Compound	Case	Method	Remark	Result
TS for the homogeneous vapor-phase exchange of ligands that converts Al(CH3)2Cl and SiH(CH3)3 into AlH(CH3)Cl and Si(CH3)4	via the spin-singlet route	ωB97X-D3(BJ)	-	magnitude of the imaginary wavenumber 262 cm-1; length of the extra aluminum-silicon bond connecting the two reaction partners 2.68 angstrom; Mayer bond order of the extra aluminum–silicon bond connecting the two reactant fragments 0.27; Σq_Hirshfeld (atoms of reactant 1) -0.10 e
c-elemental silicon	S_Si–Sn_Si pair, charge +1, spin 1/2, about C3v symmetry, nucleus: Si with 4 Si at 2.36 Å, 5.85 Å from the atom with the most spin, mean of 3 alike	r²SCAN on HSE06 geometries	probably depends on the cell's size	Voronoi spin population of the atom 0.005 electrons
gaseous CuCp(NMe3)	name: (cyclopentadienyl)(trimethylamine)copper	binary-encounter-Bethe (BEB) theory on G0W0 levels//ωB97X-D3(BJ)	not checked against measurements	maximum total electron-impact ionization cross section 28.2 Å²; electron energy at the ionization cross section maximum 81 eV
reaction TiF4* + H* → TiF3* + HF* on Si/Ti-terminated C54-TiSi2(131) (axes a < b < c)	-	r²SCAN+rVV10//rev-vdW-DF2	this method puts whole depositions too far uphill	ΔEr (each adsorbed species calculated separately) 0.56 eV
hydroxylated α-quartz SiO2(0001) with 9.7 geminal silanols per nm²	etch step (*O)SiF3 + HF(g) + iPrOH(g) → *OH + CH3(CH(CH3)(OH))(g) + SiF4(g) (HF breaking the last Si-O back bond, with iPrOH as the proton's relay; once the site has reacted with 1 HF), 1.44 nm² surface cell	RPBE//r²SCAN+rVV10	not checked against measurements	initial-state coadsorption energy E_coads for both molecules (negative values indicate binding) -0.62 eV; ΔE (separated reactants → separated products) -1.08 eV; energy of the adsorbed products relative to the separated reactants, before desorption -0.08 eV; desorption energy of the two gaseous products together -1.00 eV
amorphous Ga-Zn oxide (Ga:Zn = 2:1)	O atom (bonded to 3 Ga; 3.11 Å from the defect) at an O vacancy (charge +2; the missing O was bonded to 2 Ga and 1 Zn; nearest metals Zn at 1.9 Å, Ga at 1.9 Å, Ga at 3.0 Å, Zn at 3.3 Å and Ga at 3.5 Å)	r2SCAN	such values missed their lab check; a learned potential made the glass	C_Q (e²qQ/h) of ¹⁷O 4.59 MHz; η (EFG) 0.61
aqueous hydrolysis intermediate for Si-N bond scission in the SiCN model cluster Si(CH3)2(NH2)-NHSiH3 by H2O	3 further explicit waters, in pure water, associative path; at this point: adduct	B3LYP-D4/C-PCM	-	distance between the central Si and the leaving N 1.763 angstrom; Si–O bond distance (new bond) 1.763 angstrom; ∠(new ligand–central atom–leaving group) 94 deg
N2H4* → NH2NH* + H* on Ir(211) precovered with 12.8 F/nm²	surface cell area 1.09 nm²	harmonic transition-state theory on r²SCAN+rVV10//rev-vdW-DF2	the same calculation in rev-vdW-DF2 missed its lab check on clean surfaces' barriers	log₁₀(k_−1/s⁻¹), reverse step, per site with θ = 1 for each reacting adsorbate, T = 300 °C 6.7
amorphous In-Ga-Zn oxide (In:Ga:Zn = 1:1:4)	Zn atom (bonded to 4 O at 1.95 to 1.99 Å), defect-free, quenched sample 5	HSE06 on r²SCAN geometries	such values missed their lab check; a learned potential made the glass	⁶⁷Zn NMR quadrupolar coupling parameter C_Q 17.4 MHz
sapphire (aluminum(III) oxide)	N_O–Zn_Al pair, charge +1, spin 1/2, about C1 symmetry, nucleus: Zn with 4 O at 1.84 to 2.01 Å and 1 N at 2.22 Å, part of the defect, 2.22 Å from the atom with the most spin	DD-PBE0 on HSE06 geometries	this charge is never the stable one	zinc-67 nuclear quadrupole coupling constant (NQCC) -28.2 MHz; Voronoi spin population of the atom 0.018 electrons
WCl6(g) + 3 HCOOH(g) → W(s) + 3 CO2(g) + 6 HCl(g)	-	ωB97M(2) with measured sublimation enthalpies	the same calculation in ωB97M-V missed its lab check	ΔHr at 298 K -0.19 eV
shorted metal/ferroelectric/metal capacitor with a tetragonal BaTiO3 (001) film (space group P4mm) between a SrO-ended SrRuO3(001) bottom contact and an Ag(001) top contact	17 cation planes terminated by TiO2, cubic perovskite SrRuO3 and fcc Ag electrodes strained to the film, abrupt, single domain, P pointing away from the top electrode, planes numbered from the top electrode	r²SCAN+rVV10	not checked against measurements	plane-resolved DOS at E = EF in cation plane no. 1 0.065 per eV per cation; plane-resolved DOS at E = EF in cation plane no. 2 0.0023 per eV per cation; plane-resolved DOS at E = EF in cation plane no. 3 0.012 per eV per cation; plane-resolved DOS at E = EF in cation plane no. 4 0.00014 per eV per cation; plane-resolved DOS at E = EF in cation plane no. 5 0.0092 per eV per cation; plane-resolved DOS at E = EF in cation plane no. 6 0.00010 per eV per cation